First-principles data

Crystal	Space group	System	Method	Remark	Result
Mo diffusion along the coincidence interface of Ru(0001) with O-terminated α-quartz SiO2(0001)	-	13:4 supercell match, relative rotation 13.9°, with the strain (-0.9% and -0.9%) applied to SiO2	DFT (PBEsol)	the same calculation in r2SCAN missed its lab check; an idealized interface; a lower path may exist	E_a along [2-1-10], with any defect formation energy included 3.54 eV; E_a along [01-10], with any defect formation energy included 3.54 eV
ZnO	-	Ag-vacancy pair (Ag_Zn–v_Zn), charge -2, spin 1/2, about Cs symmetry, nucleus: O with 4 Zn at 1.95 to 1.98 Å, 4.75 Å from the atom with the most spin, mean of 2 alike	hybrid DFT (HSE06)	rough, as it's sensitive to the k-mesh	smallest-magnitude principal value of the ¹⁷O hyperfine tensor -0.89 MHz; intermediate-magnitude principal value of the ¹⁷O hyperfine tensor -0.94 MHz; ¹⁷O principal hyperfine coupling constant (largest in magnitude) -5.29 MHz; core spin-polarisation contribution to A_iso(¹⁷O) 1.10 MHz
amorphous In-Ga-Zn oxide (In:Ga:Zn = 2:3:1)	-	O atom (bonded to 1 In and 2 Ga; 2.79 Å from the defect) at an O vacancy holding one H (charge -1; as H on metal; the missing O was bonded to 1 In, 1 Ga and 1 Zn; nearest metals In at 1.8 Å, Zn at 2.1 Å, Ga at 2.3 Å, In at 3.2 Å and In at 3.3 Å)	DFT (r2SCAN)	not checked against measurements; a learned potential made the glass; it may ionize in a larger cell; metals trap two of the electrons, and in HSE06 such forms are almost never as stable as charge +1; includes a lasting rearrangement of the glass; without the cell's charged background, about 0.2 eV higher per unit of positive charge; with the core hole its sign may differ	O 1s XPS binding energy shift (initial-state approximation) referenced to the mean of all O sites in the defect-free film 0.10 eV; initial-state oxygen 1s core-electron binding energy minus that of the same atom without the defect -0.07 eV
structurally distorted (100)-oriented cubic TaN with a bare surface	-	surface Ta atom (bonded to 5 N, and to C of the adsorbate; 2.6 Å below the adsorbate-free surface's top heavy atom) beside reacted CF2 (split into C (on N and Ta) and 2 × F (on Ta)), θ = 0.65 nm⁻²	PBEsol ΔSCF on r2SCAN+rVV10 geometries	its lab check passed, but had no case like this; the thin slab distorts; the surface is metastable, as it has a lower form; the slab is probably too thin, so it may be 0.4 eV off; its calibration, in a metal, may not carry over; other products may be lower	E_B(Ta 4f7/2) (E_F = 0, calibrated to one experimental line) 23.26 eV
H/Si(001)-(2×1) (fully covered apart from the reacting sites)	-	band of the bend of GeH bonded to three Si (2 modes per cell) at the reacting site after the step H2O(g) → OH* + H* (at the two atoms of one dimer (bare Si and bare Ge)), 2.4 nm² supercell	r2SCAN+rVV10	the product may have lower forms	ω_harm (intensity-weighted mean) 558 cm⁻¹; ω_harm (D in place of H) 399 cm⁻¹
ZnInGaO4	R3m	Ba atom occupying an In lattice site (Ba_In)	r2SCAN with HSE06 band edges + a polaron self-interaction correction	a charge may not be stable; the host's gap may be too narrow; the carriers probably lie mostly on the host's atoms; this method missed its lab check	(1+/0) level relative to the valence band maximum 0.59 eV; (1+/0) level's depth below the conduction band minimum 2.44 eV
WC	P-6m2	unsupported (0001) film with a thickness of 1.28 nm, made, 9 atomic layers, W-terminated on both sides, ordered Cl adlayer of 6.8 atoms/nm² on the top surface, T = 300 K, transport along [11-20]	PBEsol + non-self-consistent spin-orbit coupling on rescaled r2SCAN geometries	not checked against measurements; the adsorbed atoms are so close that they probably repel and overlap	width-normalized ballistic conductance 6.24 G₀/nm; Sharvin conductance per unit cross section G_Sh/A 0.380 ×10¹⁵ S/m²; area-normalized ballistic conductance relative to bulk 1.27; conductivity relative to bulk at the same constant relaxation time 1.05; fraction of the adsorbate-free film's ballistic conductance along the same lattice direction 0.887
Si–H bond breaking in the native-oxide-on-silicon model Si(OSiH3)2(SiH3)–H by the OH⁻ anion and N(CH3)4⁺ cation in aqueous solution	-	associative mechanism, 3 additional explicit waters, preformed etchant complex at 1 mol/L	ωB97M-V/C-PCM//B3LYP-D4	this method missed its lab check	relative Gibbs energy of the pre-reactive complex (25 °C, separated reactants as zero) 25.6 kJ mol⁻¹; ΔG_TS1 referenced to the separate reactants (Si–O bond making and H transfer, T = 25 °C) 27.0 kJ mol⁻¹; free energy of intermediate 1 (adduct) at 25 °C with respect to the separated reactants -17.0 kJ mol⁻¹; ΔG of TS2 vs. separated reactants (Si–H cleavage, 25 °C) 13.7 kJ mol⁻¹; relative Gibbs energy ΔG of INT2 (bond cleaved, incoming group bound to the central atom, 25 °C, separated reactants as zero) 0.1 kJ mol⁻¹; ΔG_PC relative to isolated reactants (T = 25 °C) -119.6 kJ mol⁻¹
Cu	Fm-3m	brittle cleavage along a (100) sheet of Ta solutes occupying Cu lattice sites, tantalum sheet concentration 3.92/nm², equivalent to 1 in every 4 primitive planar cells, neutral supercell, split at an interlayer distance of 1.79 Å	DFT (r2SCAN)	this method missed its lab check	change in relaxed work of separation per Ta atom (bulk-to-surface segregation energy, negative if embrittling) 0.49 eV; relative change in relaxed cleavage energy compared with the pristine crystal 8.9 %
unsupported 6-cation-layer slab model of the rutile (P42/mnm) SnO2 (100) surface	-	2×1 slab, coverage of 3 HF per 30 Å² on each face	one-shot HSE06 on r2SCAN+rVV10 orbitals and geometries	not checked against measurements; some molecules are loosely bound and turn easily; sensitive to the arrangement of H; the k-mesh can miss a band edge	EA (bulk band edge, mean of both faces) 6.79 eV
InAl3P4	P-43m	Ta on Al's site, an ordered alloy	DFT (r2SCAN)	-	closest tantalum–phosphorus distance, charge state +1 2.44 Å; off-center distance of the Ta dopant, charge state +1 0.01 Å; closest tantalum–phosphorus distance, charge state 0 2.46 Å; off-center distance of the Ta dopant, charge state 0 0.00 Å
diffusion of O along the coincidence interface between Al(111) and Ti-terminated TiN(111)	-	13:12 supercell match, relative rotation 16.1°, with the strain (-1.7% and -1.7%) applied to TiN	DFT (r2SCAN)	this method missed its lab check; an idealized interface	ΔE for moving the solute from its most stable bulk Al site to the segregation site (negative = downhill) -0.44 eV
2H-WS2	-	Pd at an interstitial site (Pd_i), at the chemical-potential limit giving the lowest formation energy, Δμ(Pd) = -0.04 eV (elemental reference)	r2SCAN+rVV10 with HSE06 band edges	a lower state may be missing; the defect may not keep this charge in a larger cell; not checked against measurements	energy of formation for net charge -1 with the electron chemical potential at the VBM 3.63 eV; energy of formation for net charge -2 with the electron chemical potential at the VBM 5.51 eV
As vacancy near the heterointerface of Al0.25Ga0.75As grown pseudomorphically on GaAs(001)	-	depth in Al0.25Ga0.75As = 2.1 Å relative to interface 1, first-shell neighbours 1×Al, 3×Ga	TASK	one site in one model; shallow levels aren't counted	equilibrium charge state with E_F = E_VBM of GaAs 1 e; stable defect charge state at E_F = E_C of GaAs -3 e
reaction Ru(Me-amd)2(CO)2* → Ru(Me-amd)2(CO)* + CO* on Ru(0001) precovered with 13.2 Al per nm²	-	1.59 nm² cell, Me-amd: N,N'-dimethylacetamidinate	r2SCAN+rVV10//rev-vdW-DF2	the same calculation in rev-vdW-DF2 missed its lab check on clean surfaces' barriers; the surface itself rearranges; the search may have missed a lower arrangement of the layer; the clean surface was searched harder than the layer; it binds differently on the clean surface	coverage-induced shift of the transition-state energy from its clean-surface value, both relative to the gas phase 4.09 eV
amorphous Ga-Zn-O with Ga:Zn = 1:5	-	O atom (neighbours Zn at 1.82 Å (which has 3 O), Zn at 1.98 Å (4 O), Zn at 2.03 Å (4 O), Zn at 2.03 Å (4 O); 3.03 Å from the defect) at an O vacancy (charge +2; the missing O was bonded to 5 Zn; nearest metals Zn at 2.3 Å, Zn at 2.3 Å, Zn at 2.4 Å, Zn at 2.6 Å and Zn at 2.7 Å), convolved with a 1 eV broadening function, energies calibrated on the observed peak of ZnO	r2SCAN with a full core hole	not checked against measurements; a learned potential made the glass; includes a lasting rearrangement of the glass	oxygen K-edge photoabsorption cross section at peak 1 of 4 1.01 Mb; O K-edge XAS intensity at the top of peak 2 of 4 (as a cross section) 0.87 Mb; oxygen K-edge X-ray absorption cross section at peak 3 of 4 0.50 Mb; O K-edge absorption cross section at the 4th of 4 peaks 0.56 Mb
GaN	-	Sc-N pair (Sc_Ga–N_i), charge 0, spin 1/2, about C1 symmetry, nucleus: Ga with 4 N at 1.92 to 1.94 Å, 2.75 Å from the atom with the most spin	hybrid DFT (HSE06)	the isotropic part lacks core polarization	isotropic hf interaction constant a of ⁶⁹Ga 164 MHz; axial hyperfine coupling constant b of ⁶⁹Ga (with A∥ = a + 2b) 18.1 MHz
am-HfO2 with a surface F concentration of 6.7 at./nm²	-	F atom (bonded to Xe) of intact adsorbed XeF2, θ = 0.84 nm⁻²	r2SCAN+rVV10	one small patch, and a learned potential made the glass; the surface is metastable, as it has a lower form; at best metastable, as a reacted form is lower	d(F–Xe) 1.95 Å; Δz above the uppermost heavy atom of the adsorbate-free surface 2.4 Å
Co(PF3)4 + HCl abstraction channel of the gas-phase Cl + CoH(PF3)4 reaction	-	-	PW6B95-D3(BJ)//ωB97X-D3(BJ) (ωB97X-V for some structures)	the same calculation in ωB97M-V missed its lab check on activation energies	H(TS) − H(separated reactants) at 298 K on the doublet (S = 1/2) surface -101.0 kJ mol⁻¹
ordered Mg0.75Cd0.25Te	P-43m	Si at an interstitial site (Si_i), ordered alloy	hybrid DFT (HSE06)	-	closest silicon–tellurium distance, charge state +2 2.90 Å; closest silicon–cadmium distance, charge state +1 2.65 Å; closest silicon–cadmium distance, charge state 0 2.48 Å; closest silicon–cadmium distance, charge state -1 2.50 Å; closest silicon–cadmium distance, charge state -2 2.48 Å
N on O's site in a stack of amorphous SiO2 between TaN(001) electrodes with 4.0 more O per nm²	-	distance to the outermost electrode plane 9.5 Å, interface 1, in am-SiO2, coordination 2 Si, sheet density 8.0×10¹³ cm⁻²	hybrid DFT (HSE06)	one site in one model	nearest-neighbor distance of the N atom, to Si 1.610 Å
amorphous In-Ga-O with In:Ga = 1:2	-	In atom (with a share of the trapped electrons; neighbours O at 2.09, 2.22, 2.28 and 2.32 Å; nearest metal In at 2.69 Å; 5.01 Å from the defect) at interstitial H (charge -1; as a hydroxyl; nearest metals Ga at 2.4 Å, Ga at 2.6 Å, In at 2.7 Å, Ga at 2.9 Å and In at 2.9 Å)	DFT (r2SCAN)	a learned potential made the glass; metals trap two of the electrons, and in HSE06 such forms are almost never as stable as charge +1; includes a lasting rearrangement of the glass	increase in s-electron count within the atomic sphere relative to the same atom without the defect 0.15
the reaction SiH3CH3* → CH3* + SiH3* on Si-terminated TaSi2(10-12) precovered with 7.9 Br per nm²	-	1.53 nm² cell	harmonic transition-state theory on r2SCAN+rVV10//rev-vdW-DF2	the same calculation in rev-vdW-DF2 missed its lab check on clean surfaces' barriers; the layer has a lower arrangement that the search missed; the surface itself rearranges; the layer rearranges into a higher form than its reference, and a lower one may exist; may include a further rebuilding of the surface	log10 of the reactive sticking coefficient at 300 °C, neglecting site blocking by the layer -38.7
AlN	-	Hf-Mg pair (Hf_Al–Mg_Al), charge -1, spin 1/2, about Cs symmetry, nucleus: Al with 4 N at 1.89 to 1.93 Å, 2.98 Å from the atom with the most spin, mean of 2 alike	hybrid DFT (HSE06)	the isotropic part lacks core polarization	smallest-magnitude principal value of the ²⁷Al hyperfine tensor 4.14 MHz; intermediate-magnitude principal component of A(²⁷Al) 4.17 MHz; ²⁷Al principal hyperfine constant A_ii (largest in magnitude) 28.1 MHz
hydrogen-passivated germanium (001) surface with 2×1 periodicity	-	reaction Si2H6(g) + H* → SiH3* + SiH4(g) (exchange with a surface group; the molecule's Si atom gives one of its own H atoms to the leaving group, and takes the surface's) at a surface Sn atom next to Ge, surface cell area 2.56 nm²	ωB97M-V//r2SCAN+rVV10	not checked against measurements	pre-reaction adsorption energy, negative when bound -0.47 eV; ΔE_rxn from the separated reactants to the separated products -0.51 eV; energy of reaction from isolated reactants to adsorbed products, before any product desorbs -0.75 eV; desorption energy of the gaseous product 0.25 eV
ordered Mg0.25Zn0.75Se	P-43m	Al at an interstitial site (Al_i), chemically ordered alloy, elemental reservoirs (Δμ_i = 0 for all species)	hybrid DFT (HSE06)	a lower state may be missing; not checked against measurements	midgap formation energy 1.85 eV; most stable charge state with the Fermi level at midgap 3 e; energy of formation for net charge +3 with the electron chemical potential at the VBM -2.11 eV
SiH2I2 on α-cristobalite SiO2 (101) with 4.9 F per square nanometre	-	molecularly adsorbed at 0.61 per nm²	RPBE-D3//r2SCAN+rVV10	not checked against measurements	adsorption energy E_ads (negative = exothermic) -0.44 eV
the reaction Ir(CH2CHCH2)(CO)3* → Ir(CH2CHCH)(CO)3* + H* on Ir(111) precovered with 7.4 O per nm²	-	1.61 nm² cell	rev-vdW-DF2	this method missed its lab check on clean surfaces' barriers; the barrier may be far too high, as the path may not begin at the reactant's lowest pose; the clean surface was searched harder than the layer	coverage-induced shift of the transition-state energy from its clean-surface value, both relative to the gas phase 2.00 eV
RuOF4(g) + CH3CH(CH3)OH(g) → RuO(CH3CH(CH3)O)F3(g) + HF(g)	-	-	ωB97M-V//ωB97X-D3(BJ)	-	quantum tunnelling correction factor at 100 °C from the Eckart model for the highest transition state 1; quantum tunnelling correction factor at 200 °C from the Eckart model for the highest transition state 1; quantum tunnelling correction factor at 300 °C from the Eckart model for the highest transition state 1; quantum tunnelling correction factor at 400 °C from the Eckart model for the highest transition state 1
CoSi2(111) without adsorbates, its outer trilayer consisting of one Co plane between two Si planes	-	O atom (bonded to C and Ti, and to Si of the surface; one of 3 alike) of intact adsorbed Ti(OMe)4, θ = 0.91 nm⁻²	r2SCAN+rVV10	-	d(O–C) 1.44 Å; d(O–Ti) 1.96 Å; length of the O-Si bond to the substrate 1.78 Å; Δz above the uppermost heavy atom of the adsorbate-free surface 1.7 Å
the gas-phase dissociation NbPhCl4⁺ → NbPhCl3⁺ + Cl	-	-	ωB97M-V//ωB97X-D3(BJ)	not checked against measurements	dissociation energy (T = 0 K) 1.52 eV
first intermediate in the aqueous oxidation of the Ge-Si bond of GeH3-SiH3 (a cluster model of SiGe) by H2O2 with F⁻	-	3 further explicit waters, etchant at 1 mol/L, its parts already together, multistep oxidation; at this point: with the bond whole	ωB97M-V/SMD//B3LYP-D4	-	Ge–Si(leaving group) Wiberg bond index 0.82; IAO atomic charge at the Ge centre 0.04 e; IAO charge q(Si) of the leaving atom 0.67 e